Calculated properties

We ran r2SCAN on orthorhombic BaSnS$_3$ (Pnma) (temperature: 300) and found that its lattice contribution to the c-axis thermal conductivity at 300 K from Boltzmann transport theory at the r2SCAN level is 2.07 W/mK.

We ran r²SCAN+rVV10 on the orthorhombic SnONH (100) surface (Pnma) and found that its valence band maximum below the vacuum level is 5.83 eV.